DFT results

## β-Si3N4 (space group #176), (0001) facet, d_slab = 7.3 Å
DFT (PBE) results
mean distance to the nearest neighbour: 1.693 Å
distance between the film's outermost nuclei: 6.444 Å
shortest distance between two atoms: 1.618 Å

## In3AlO6 (space group #146), neutral lithium interstitial (Li_i), periodic cell with 40 atoms
DFT (PBEsol) results
largest shift of a host atom: 0.331 Å

## WPt (space group Pmma)
rev-vdW-DF2 results
remark: doubtful: it includes the strain energy of another functional's geometry
formation energy: -0.3 eV per atom

## TaNbC2 (space group #123)
vdW-DF-cx results
density of states within about 0.4 eV of the Fermi level: 0.337 states/eV per atom

## Na3BiO4 (space group #121), (100) facet, d_slab = 13.1 Å
r2SCAN meta-GGA results
electron affinity: 4.9 eV

## ZrO2 (space group #137), (100) facet, d_slab = 9.0 Å
DFT (PBEsol) results
computed band gap: 3.0 eV
measured: bulk ZrO2 (tetragonal, P42/nmc): band gap = 5.8 eV

## gamma-CuI (space group F-43m), neutral Cu vacancy, 32-atom cell, Cu-rich
DFT-LDA results
formation energy: -0.8 eV

## TaVF (space group #8), (010) facet, d_slab = 4.6 Å
PET-MAD-S 1.6 (machine-learned potential) results
surface energy: 1.8 J/m²

## Ga3Al2Sb5, thin film exposing the (11-20) face, approx. thickness: 9 Å, orientation: {110} (parent cubic basis), substitution: As for outermost Sb
HSE06@PBE results
electron affinity: 3.9 eV

## MgCdGe2O6 (space group #146)
SevenNet-0+D3(BJ) (machine-learned potential) results
volume: 11 Å³ per atom

## SnGe (space group F-43m), (110) surface, 6.6 Å film, hydrogen-capped
DFT (PBE) results
distance between the film's outermost nuclei other than H: 4.293 Å
shortest distance between two atoms other than H: 2.659 Å

## Cd3HgSTe3 (space group P3m1), neutral S-on-Hg antisite, 32-atom cell
DFT (PBEsol) results
mean outward shift of the defect site's first shell of neighbours: -0.018 Å
largest shift of a host atom: 0.271 Å